Calculated properties

Al4P2AsSb in P3m1, #156, (11-20) surface, film 8.0 angstroms in thickness by DFT-PBEsol => electron affinity 4.0 eV
TiSn3S2Se6 in Cm, sheet, 1 layer by r2SCAN+rVV10+SOC => electron affinity 5.9 eV
ordered Cd0.25Zn0.75Te in Cm, #8, (010) surface, film 6.5 angstroms in thickness by DFT-r2SCAN => electron affinity 3.5 eV
BaSI in C2/m, #12, (010) surface, film 12.7 angstroms in thickness by WC => electron affinity 2.7 eV
ordered In0.2Ga0.8As in I-4m2, #119, (100) surface, film 4.1 angstroms in thickness by DFT-HSE06 => electron affinity 3.5 eV
AlGaAsSb in Pmm2, #25, (100) surface, film 10.5 angstroms in thickness by mTASK => electron affinity 3.6 eV
Ga4InAs2Sb3 in R3m, #160, (11-20) surface, film 8.5 angstroms in thickness by DFT-r2SCAN => electron affinity 3.9 eV
Sb6STe8 in Cm, #8, two-dimensional crystal, 2-layer stack by r2SCAN+D3(BJ) (remark: doubtful) => electron affinity 4.5 eV
Ca3HfZr2N6 in C2/m, (100) surface, 14.1 Å film by r2SCAN+rVV10 => electron affinity 2.6 eV
NiAs-type BaO in P63/mmc, #194, (10-10) surface, film 6.5 angstroms in thickness by DFT-r2SCAN => electron affinity 0.6 eV; vs experimental value: BaO (Fm-3m): electron affinity = 0.57 eV
K3InBr4 in I4/mmm, (100) surface, 9.8 Å film by HSE03 => electron affinity 1.8 eV
ordered GeSe0.5Te0.5 in Pmc21, #26, two-dimensional crystal, 2-layer stack by rev-vdW-DF2 (remark: doubtful: the cells may differ in a second way, such as a distortion that only some of them made, so their differences needn't come from the stated change) => electron affinity 3.9 eV